Calculated properties

We ran B3LYP-D4/C-PCM with 12 explicit outer waters on [Mo(C<sub>2</sub>O<sub>4</sub>)(OH)<sub>2</sub>(H<sub>2</sub>O)<sub>2</sub>] dissolved in water (octahedral, triplet, ligand bound by 2 carboxyl O; ligand, in any protonation state: oxalate) and found that its average Mo–O(carboxyl) bond length is 2.090 angstrom, its average molybdenum–hydroxide bond distance is 1.919 angstrom, its ⟨r(Mo–OH2)⟩ is 2.141 angstrom, its H-bond count with outer waters (solute as donor) is 4 and its number of H-bonds accepted by the solute from the outer waters is 5.